| formula | case | theory | remark | result |
|---|---|---|---|---|
| formation of OH* and H* from H2O* on the Mo(110) slab with Cp preadsorbed at a surface density of 2.3 nm⁻² | supercell area of 1.75 nm² | optB88-vdW//rev-vdW-DF2 | the same calculation in rev-vdW-DF2 missed its lab check on clean surfaces' barriers | intrinsic activation energy of the surface step, from the adsorbed reactant 0.36 eV; Ea,rev (from separately adsorbed products) 1.76 eV |
| reaction Ru(chd)(CO)* → Ru(CO)* + chd* on Ru(10-15) | chd: 1,3-cyclohexadiene | r2SCAN+rVV10//rev-vdW-DF2 | the same calculation in rev-vdW-DF2 missed its lab check | intrinsic activation energy of the surface step, from the adsorbed reactant 0.72 eV |